Within HSEsol, a substitutional Bi impurity at the Ge site in PtSnGe (space group F-43m) (1 in every 8 substituted) is found to have a density of states within about 0.4 eV of the Fermi level of 0.356 states/eV per atom.